Zr2Nb3Mo (R-3m) | anisotropic Eliashberg theory in PBEsol | anisotropic Eliashberg T$_{c}$: 7.6 K